Simulation summary

Q: What does DFT (r2SCAN) give for Ti2AuC (P63/mmc)?
A: The density of states within about 0.2 eV of the Fermi level is 0.754 states/eV per atom.

Q: What does DFT (LDA) give for AlZrSiN (#186)?
A: The density of states within about 0.2 eV of the Fermi level is 0.575 states/eV per atom.